Computed values

TASK gives C on Si's site near the interface of nitrided SiO2 on the polar faces of 4H-SiC (0.9 Å into the amorphous SiO2 from interface 2, the C face, (000-1), of 4H-SiC against nitrided SiO2, at a site bonded to 1 C + 3 O) (remark: one site in one model; shallow levels aren't counted; includes a wider rearrangement of the stack) a q (stable for all E_F in the 4H-SiC gap) of 0.00 e.